Computed values

- a-In–Ga–Zn–O with cation ratio In:Ga:Zn = 2:1:2, O atom (bonded to 1 In, 1 Ga and 2 Zn; 2.91 Å from the defect) at interstitial H (charge -1; as H on metal; nearest metals In at 1.8 Å, Zn at 1.9 Å, Ga at 2.7 Å, Zn at 2.8 Å and In at 3.6 Å): r2SCAN (remark: not checked against measurements; a learned potential made the glass; usually not the lowest form at this charge; includes a lasting rearrangement of the glass; without the cell's charged background, about 0.2 eV higher per unit of positive charge; with the core hole its sign may differ) O 1s XPS binding energy shift (initial-state approximation) referenced to the mean of all O sites in the defect-free film 0.45 eV, initial-state ΔBE(O 1s) vs. the same atom without the defect -0.04 eV
- a-In–Ga–Zn–O with cation ratio In:Ga:Zn = 1:3:2, O atom (bonded to 2 Ga and 1 Zn; 2.97 Å from the defect) at interstitial H (charge -1; as a hydroxyl; nearest metals Ga at 2.4 Å, Ga at 2.7 Å, Ga at 2.7 Å, Zn at 2.7 Å and Zn at 2.7 Å): r2SCAN (remark: not checked against measurements; a learned potential made the glass; metals trap two of the electrons, and in HSE06 such forms are almost never as stable as charge +1; includes a lasting rearrangement of the glass; without the cell's charged background, about 0.2 eV higher per unit of positive charge; with the core hole its sign may differ) O 1s XPS binding energy shift (initial-state approximation) referenced to the mean of all O sites in the defect-free film -0.13 eV, initial-state ΔBE(O 1s) vs. the same atom without the defect -0.29 eV
- a-In–Ga–Zn–O with cation ratio In:Ga:Zn = 2:3:1, O atom (bonded to 3 Ga; 2.54 Å from the defect) at interstitial H (charge +1; as a hydroxyl; nearest metals Ga at 2.4 Å, Ga at 2.5 Å, In at 2.7 Å, Ga at 2.9 Å and Ga at 3.0 Å): r2SCAN (remark: not checked against measurements; a learned potential made the glass; without the cell's charged background, about 0.2 eV higher per unit of positive charge; with the core hole its sign may differ) O 1s XPS binding energy shift (initial-state approximation) referenced to the mean of all O sites in the defect-free film -0.23 eV, initial-state ΔBE(O 1s) vs. the same atom without the defect 0.15 eV
- amorphous indium gallium oxide with an atomic In:Ga ratio of 1:2, O atom (bonded to 2 In and 1 Ga; 2.11 Å from the defect) at an O vacancy (charge +2; the missing O was bonded to 1 In and 2 Ga; nearest metals In at 2.1 Å, Ga at 2.2 Å, Ga at 2.4 Å, Ga at 3.0 Å and Ga at 3.7 Å): r2SCAN (remark: not checked against measurements; a learned potential made the glass; includes a lasting rearrangement of the glass; without the cell's charged background, about 0.2 eV higher per unit of positive charge; with the core hole its sign may differ) O 1s XPS binding energy shift (initial-state approximation) referenced to the mean of all O sites in the defect-free film 0.48 eV, initial-state ΔBE(O 1s) vs. the same atom without the defect 0.95 eV